Compound	Symmetry	Case	Theory	Remark	Net moment [μB/atom]
Mn2Fe2Pd3Ni	F222	-	BEEF-vdW	-	1.87
IrCo	Pnma	(100) surface, 9.1 Å film	r²SCAN+rVV10	-	1.24
NiPt5Al2	I4/mmm	-	HSE06	-	0.22
CrAs2	C2/m	(100) face, film thickness 7.6 Å	LDA	-	0.34
RbSmSe2	R-3m	(11-20) surface, 4.3 Å film	r²SCAN+SOC	-	1.25
MoNi4	C2/m	-	r2SCAN	-	0.50
GdPt2Si2	P4/nmm	-	BEEF-vdW	-	1.40
PtFeO2	-	(11-20) film, thickness ≈ 8 Å, indices referred to the ordered cell, Cr substituted for the outermost Fe	HSE06	-	0.38
Rb2MnI6	Fm-3m	-	PBEsol+SOC	-	0.35
L12 TaCo3	-	(311) face, film thickness 4.3 Å	PBEsol	-	0.55
Ba2RhNi	R3m	-	r²SCAN+rVV10	-	0.16
RbCoBiCl6	P312	(11-20) surface, 13.4 Å film	HSE06	-	0.33
Co2PtNi3	Amm2	(010) surface, 3.9 Å film	HSEsol	doubtful: the run may have ended in a false, metastable or unconverged electronic or spin state	1.27
La4Fe2AlGaC2	I4/mmm	-	LDA+SOC	-	0.02
Cr2MnZnF8	C2/m	(100) face, film thickness 3.4 Å	HISS	not the ground state	0.92
CoNi2Pt2Pd	I-4m2	-	r2SCAN	-	0.80
L12 VNi3	Pm-3m	-	PBEsol	-	0.26
Fe3Co2	P4/mmm	(110) face, film thickness 5.9 Å	HSE06	-	2.59
MgCo3Al2	-	(110) film, about 8 Å thick, with Tl for the outermost Al	LDA	-	0.27
NbNi8	-	(100) film, approximately 11 Å thick, {110} in cubic notation, with cobalt replacing the outermost nickel	PBEsol	-	0.53
CaCo2As2	P4/nmm	(100) face, film thickness 4.0 Å	r2SCAN	-	0.25
LaIrCoO6	P312	(11-20) face, film thickness 10.1 Å	r2SCAN	doubtful	0.22
Ta2RuFe3	P63/mmc	(10-10) surface, 12.4 Å film	PBEsol	doubtful	0.42
CoPt2	Cmcm	(001) face, film thickness 7.6 Å	r2SCAN	-	0.93
Mn3Fe3Co	R3m	(11-20) surface, 6.1 Å film	r2SCAN	not the ground state	3.19
Cu2MoBr6	R-3	-	TM	-	0.22
Ir2CoNi	I-4m2	(100) face, film thickness 3.6 Å	HSE06	doubtful: the run may have ended in a false, metastable or unconverged electronic or spin state	0.85
FeGeOS	P212121	(010) surface, 7.2 Å film	LDA	-	0.48
CrPt5	P4/mmm	(101) face, film thickness 10.6 Å	PBEsol	doubtful: the cells may be in different spin or electronic states, so their differences needn't come from the stated change	0.02
CaVO3	-	(100) film, ~8 Å thick, outermost O replaced by Se	r2SCAN	-	0.20
Sc3Co2Pd	P4/mmm	-	HSE06	-	0.14
CsReF6	R-3	(11-20) face, film thickness 12.1 Å	r2SCAN	-	0.25